DFT results

1. Sc2InSn3 (I4_1/amd, no. 141): r2SCAN meta-GGA occupation n_5s per Sn atom 1.4, Sn 5s-band center vs. EF (occupied states) -7.25 eV, occupation n_5p per Sn atom 2.8, Sn 5p-band center vs. EF (occupied states) -2.84 eV
2. IrPt3Sb8 (R-3, no. 148): r2SCAN meta-GGA occupation n_5p per Sb atom 3.2, Sb 5p-band center vs. EF (occupied states) -3.14 eV
3. CsPHS3 (Cm): r²SCAN+rVV10 occupation n_5p per Cs atom 6.0, VBM-referenced center of mass of the occupied Cs 5p partial DOS -7.44 eV, occupation n_3p per P atom 2.9, occupation n_1s per H atom 0.6, VBM-referenced center of mass of the occupied H 1s partial DOS -6.01 eV, occupation n_3p per S atom 4.7
4. Y2HfPt3Si4 (P-4m2, no. 115): r2SCAN meta-GGA occupation n_3p per Si atom 3.0, Si 3p-band center vs. EF (occupied states) -3.85 eV
5. YAlSe3 (Pm, no. 6): r²SCAN+rVV10 occupation n_4d per Y atom 1.8, occupation n_3p per Al atom 1.7, occupation n_4p per Se atom 4.6, VBM-referenced center of mass of the occupied Se 4p partial DOS -1.95 eV
6. indium selenoiodide (P3m1, no. 156): r²SCAN+rVV10 occupation n_5s per In atom 1.0, VBM-referenced center of mass of the occupied In 5s partial DOS -5.34 eV, occupation n_5p per In atom 1.6, occupation n_4p per Se atom 4.5, VBM-referenced center of mass of the occupied Se 4p partial DOS -1.70 eV, occupation n_5p per I atom 5.2
7. Pd4SbTe (Cmc2_1, no. 36): r2SCAN meta-GGA occupation n_4d per Pd atom 9.3, Pd 4d-band center vs. EF (occupied states) -3.06 eV, occupation n_5s per Sb atom 1.6, Sb 5s-band center vs. EF (occupied states) -10.24 eV, occupation n_5p per Sb atom 3.2, Sb 5p-band center vs. EF (occupied states) -4.58 eV
8. Er2Co3Ge5 (C2/c): r2SCAN meta-GGA occupation n_4p per Ge atom 2.9, Ge 4p-band center vs. EF (occupied states) -3.87 eV
9. C9H5CrFO3 (P2_1/c, no. 14): r²SCAN+rVV10 occupation n_2p per O atom 4.5, VBM-referenced center of mass of the occupied O 2p partial DOS -5.97 eV, occupation n_2p per F atom 5.3, VBM-referenced center of mass of the occupied F 2p partial DOS -6.75 eV
10. CsC3N3Se3 (C2/c, no. 15): r²SCAN+rVV10 occupation n_5p per Cs atom 6.0, VBM-referenced center of mass of the occupied Cs 5p partial DOS -6.78 eV, occupation n_2p per C atom 2.2, VBM-referenced center of mass of the occupied C 2p partial DOS -4.01 eV, occupation n_2p per N atom 3.6, VBM-referenced center of mass of the occupied N 2p partial DOS -3.49 eV
11. Co3AlO6 (C2/m, no. 12): r²SCAN+U occupation n_3d per Co atom 7.0, Co 3d-band center vs. EF (occupied states) -3.46 eV, occupation n_3p per Al atom 0.6, Al 3p-band center vs. EF (occupied states) -5.11 eV, occupation n_2p per O atom 5.1, O 2p-band center vs. EF (occupied states) -3.82 eV
12. C7H5N3OS (P2_1/c, no. 14): r²SCAN+rVV10 occupation n_2p per C atom 2.5, VBM-referenced center of mass of the occupied C 2p partial DOS -5.60 eV, occupation n_1s per H atom 0.6, VBM-referenced center of mass of the occupied H 1s partial DOS -6.63 eV, occupation n_2p per O atom 4.1, VBM-referenced center of mass of the occupied O 2p partial DOS -6.22 eV
13. Li4PbCu3F12 (Im-3): r²SCAN+U occupation n_2p per F atom 5.7, VBM-referenced center of mass of the occupied F 2p partial DOS -2.65 eV
14. L12 Hf3Al: r2SCAN meta-GGA occupation n_5d per Hf atom 3.1, Hf 5d-band center vs. EF (occupied states) -1.75 eV, occupation n_3p per Al atom 2.4, Al 3p-band center vs. EF (occupied states) -2.66 eV
15. C7H7N3O6 (P-1, no. 2): r²SCAN+rVV10 occupation n_2p per N atom 3.1, VBM-referenced center of mass of the occupied N 2p partial DOS -6.41 eV
16. PbHfSi2O7 (C2): r2SCAN meta-GGA occupation n_6s per Pb atom 1.9, VBM-referenced center of mass of the occupied Pb 6s partial DOS -4.86 eV, occupation n_6p per Pb atom 0.8, VBM-referenced center of mass of the occupied Pb 6p partial DOS -3.68 eV, occupation n_5d per Hf atom 1.7, VBM-referenced center of mass of the occupied Hf 5d partial DOS -4.13 eV